Simulation summary

We ran MACE-MPA-0 (machine-learned potential) on ordered LuSi<sub>2</sub>Ta<sub>0.5</sub>Nb<sub>0.5</sub>O<sub>8</sub> (P-4m2) and found that its bulk modulus is 203 GPa.
We ran DFT (LDA) on the (100) surface of HInO<sub>2</sub> (Pmn2<sub>1</sub>) (11.7-Å-thick slab) and found that its VBM depth below vacuum is 6.70 eV.
We ran DFT-PBE on ordered Zn<sub>1.5</sub>Cd<sub>0.5</sub>SnO<sub>4</sub> (Pm) and found that its calculated band gap is 0.68 eV.
When the (11-20) surface of Ca2N (R-3m) (8.9 Å film) is calculated with DFT-PBE, the average DOS within approximately ±0.2 eV of the Fermi level is 0.330 states/eV per atom.
We ran DFT-PBEsol on the (010) surface of GeSi<sub>2</sub>N<sub>4</sub> (P2<sub>1</sub>/m) (7.4-Å-thick slab) and found that its electron affinity is 4.89 eV.
When TaMoSe3Te (P3m1) is calculated with rev-vdW-DF2, the unit-cell edge length a is 3.433 angstrom and the c-axis lattice parameter is 13.27 angstrom.
We ran DFT-r2SCAN on a neutral Ga vacancy (site 2 of 3) in Ga3Al3PSb5 (P3m1) (36-atom cell) (remark: doubtful: the moment doesn't fit the electron count, so bands are partly filled on this k-mesh) and found that its net μ<sub>spin</sub> per cell is 0.821 Bohr magnetons and its largest atomic spin magnetic moment is 0.071 Bohr magnetons.
We ran DFT-PBE on a two-dimensional crystal of Ti<sub>3</sub>Te<sub>2</sub>SSe<sub>3</sub> (remark: doubtful: it includes the strain energy of another functional's geometry) and found that its mixing energy relative to isostructural TiSSe and TiTeSe sheets is 10.43 meV atom⁻¹.
We ran revTPSS on the (100) surface of In<sub>3</sub>NPAs (Imm2) (4.0-Å-thick slab) and found that its VBM depth below vacuum is 4.69 eV.
We ran DFT (LDA) on the (100) surface of TiSiGe (C2/m) (13.7 Å film) and found that its work function is 4.36 eV.
We ran r2SCAN+rVV10 on YCl (yttrium monochloride) (R-3m) and found that its volume is 28.0 Å³ per atom.
We ran DFT-PBEsol on the (100) surface of CrCS (Pmn2<sub>1</sub>) (4.3-Å-thick slab) (remark: doubtful: the cell's symmetry or starting geometry may have kept it from a lower structure) and found that its distance between the top and bottom atomic planes of the slab is 3.576 angstrom.
We ran HSE03 on a two-dimensional crystal of ordered Zr<sub>0.75</sub>Ti<sub>0.25</sub>Se<sub>2</sub> (Pmm2) (N = 2 layers) (remark: doubtful) and found that its electron affinity is 5.24 eV.
We ran DFT-PBEsol on the neutral aluminum vacancy (VAl) (site 1 of 2) in ordered In<sub>0.2</sub>Ga<sub>0.4</sub>Al<sub>0.4</sub>As (Cm) (supercell size: 30 atoms, reference: pure elements) (remark: doubtful) and found that its defect formation enthalpy ΔH<sub>f</sub> is 3.65 eV.
We ran DFT-r2SCAN on InAl<sub>4</sub>ScN<sub>6</sub> (C2/m) and found that its formation energy from the elements is -1.21 eV atom⁻¹.
We ran rev-vdW-DF2 on MoWReS6 (Cm) and found that its ΔE<sub>mix</sub> vs. Cm Mo<sub>2</sub>ReS<sub>6</sub> and Cm W<sub>2</sub>ReS<sub>6</sub> is -0.296 meV atom⁻¹.
When GaYO<sub>3</sub> (R-3c) is calculated with SevenNet-0 (machine-learned potential), the volume is 11.4 Å³ per atom.
When a neutral nitrogen interstitial (N<sub>i</sub>) in In<sub>4</sub>Te<sub>3</sub> (tetraindium tritelluride) (R-3m) (supercell of 28 atoms) is calculated with DFT-PBEsol, the maximum atomic displacement in the host lattice is 0.805 angstrom.
We ran DFT-r2SCAN on the (001) surface of ordered Si<sub>0.5</sub>Ge<sub>0.5</sub> (C2/c) (H-capped slab of thickness 9.6 Å) and found that its E<sub>surf</sub> with the bulk solid and H<sub>2</sub> molecules as reference states is 0.192 J m-2.
When a two-dimensional crystal of BiSbTe<sub>3</sub> (R3m) (N = 3 layers) is calculated with HSE06@PBE, the calculated E<sub>g</sub>^dir is 0.556 eV.
We ran DFT-PBEsol on the (0001) surface of Pt2Bi3Sb (R-3) (4.0 Å film) and found that its work function is 3.94 eV.
When a neutral hydrogen interstitial (H<sub>i</sub>) in Ti<sub>4</sub>Hf<sub>2</sub>C<sub>3</sub>N<sub>3</sub> (P1) (supercell of 24 atoms) is calculated with DFT-PBEsol, the average DOS within approximately ±0.4 eV of the Fermi level is 0.300 states/eV per atom.
When a two-dimensional crystal of TiSSe (P3m1) (1-layer slab) is calculated with DFT (LDA) (remark: doubtful), the work function is 5.73 eV.
When ordered In<sub>0.5</sub>Ga<sub>0.5</sub>AlO<sub>3</sub> (R3) is calculated with DFT-PBE, the calculated maximum gap around the Fermi energy is 3.260 eV and the calculated energy gap between occupied and unoccupied states is 3.260 eV.